Calculated properties

Compound & Space group & System & Functional & Result \\
\hline
SnSi2 & I-4m2 & - & DFT (LDA) & volume per atom 23.6 Å3/atom \\
Ga2S2Te & I4/mmm & on the lattice of In2S2Te & PBE+D3(BJ) & DOS near E$_{F}$ (about ±0.2 eV) 0.877 states/eV per atom \\
NbMo & #65 & (100)-plane biaxial strain: +1.5% & DFT-PBEsol & lowest zone-centre optic mode frequency (negative when imaginary) 189.7 1/cm \\
NbW$_{2}$MoSe$_{8}$ & #156 & - & PBE+D3(BJ) & lattice parameter a 3.314 Å; c lattice constant 25.38 Å; calculated density 8.172 g/cm3; mean nearest-neighbour (NN) spacing 2.548 Å; shortest bond length from Mo to its first coordination sphere 2.534 Å; maximum first-shell bond length around molybdenum 2.535 Å \\